Calculated properties

[r2SCAN+rVV10] (110)-oriented silicon with hydrogen surface termination outside the reaction site, band of the twist of SiH2 bonded to Cl and Si (one mode per cell) at the reacting site before the step SiH2Cl* → SiH* + HCl(g) (at two bonded surface atoms (Si-SiH2Cl and Si-H)), 1.3 nm² surface cell (remark: not checked against measurements; this method's intensities are noisy on Si and Ge, and weak ones by twofold or more): infrared band strength per cell for out-of-plane polarisation = 0.0 km/mol
[PBEsol] amorphous SiO2 slab bearing 4.1 OH per square nanometer of surface, band of the Si-O stretch of OH bonded to Hf and Si (mixed with the motion of the slab's own bonds; one mode per cell) at the reacting site before the step O-H* + (O)2HfCl2* → (O)3HfCl* + HCl (earlier: HfCl4 binds at O-H and loses Cl as HCl, then the grafted group loses Cl as HCl to another O-H), 1.5 nm² surface cell (remark: not checked against measurements; one small patch, and a learned potential made the glass): infrared band strength per cell for out-of-plane polarisation = 36 km/mol